First-principles data

At the r²SCAN+rVV10 level, the (001) surface of BaCrAs (space group P4/nmm) shows a surface energy of 0.3 J/m2.